{"formula": "tetragonal Pb5Ge3O8", "sg": "I4mm, #107", "xc": "SevenNet-l3i5 (machine-learned potential)", "lowest optical phonon at the zone centre (negative if imaginary) [cm⁻¹]": -165.1}
{"formula": "tetragonal MgZrZn", "sg": "P4/nmm, #129", "xc": "PBEsol", "lowest optical phonon at the zone centre (negative if imaginary) [cm⁻¹]": 70.22}
{"formula": "scheelite-type RbReO4", "case": "(100) plane strained biaxially by +2%", "xc": "PBEsol", "lowest optical phonon at the zone centre (negative if imaginary) [cm⁻¹]": 39.69, "mean electronic relative permittivity": 2.637, "long-wavelength refractive index (mean over directions)": 1.624}
{"formula": "monoclinic Tl2YBiS4", "sg": "P2/m, #10", "xc": "PET-OMAD-S (machine-learned potential)", "lowest optical phonon at the zone centre (negative if imaginary) [cm⁻¹]": 34.61}
{"formula": "tetragonal HfWAg", "sg": "P4/nmm, #129", "xc": "HSE06", "lowest optical phonon at the zone centre (negative if imaginary) [cm⁻¹]": 76.76}
{"formula": "Si2HCl5", "sg": "P21/c", "xc": "PET-OMAD-S+D3(BJ) (machine-learned potential)", "lowest optical phonon at the zone centre (negative if imaginary) [cm⁻¹]": 20.40}
{"formula": "Sc7V2Te2", "sg": "Imm2", "xc": "PET-OMat-S (machine-learned potential)", "lowest optical phonon at the zone centre (negative if imaginary) [cm⁻¹]": 76.01}
{"formula": "Nb4N3", "sg": "Cmmm", "xc": "PET-MAD-S 1.6 (machine-learned potential)", "lowest optical phonon at the zone centre (negative if imaginary) [cm⁻¹]": 137.9}